First-principles data

crystal & symmetry & case & theory & density of states within about 0.4 eV of the Fermi level [states/eV per atom] \\
\hline
Sr₂Rh₄BiSb₃ & C222 & Cd-for-Sb substitution (5-fold site), substituted fraction x = 1/9 & r2SCAN meta-GGA & 0.606 \\
Ti₅Ge₃ & P6₃/mcm & Au-for-Ge substitution, substituted fraction x = 1/12 & MS0 & 0.676 \\